With r²SCAN+rVV10, we obtain for BCl₂ adsorbed on hydroxylated α-cristobalite SiO₂(101) with 4.9 single Si–OH groups per nm² (intact molecule, surface coverage 0.61 nm^-2) (remark: at best metastable, as a reacted form is lower in r2SCAN+rVV10) a shortest B-O bond length between adsorbate and surface of 1.57 Å, a shortest O-H···Cl hydrogen bond length, from surface H to acceptor Cl of 2.21 Å and a largest Δd(B-Cl) on adsorption of 0.100 Å.
With rev-vdW-DF2, we obtain for BF₃ over Ru(0001) partly covered by a (2×2) O adlayer of one-quarter monolayer in hcp threefold hollows (intact molecule, surface coverage 0.99 nm^-2) a shortest B-O bond length between adsorbate and surface of 1.56 Å.
With rev-vdW-DF2, we obtain for BCl3 adsorbed on TiN(111), with a full layer of O in the places of the next N, and H on one O in three (coverage 1.08 per nm², intact) (remark: an idealized termination) a shortest B-O bond length between adsorbate and surface of 1.48 Å.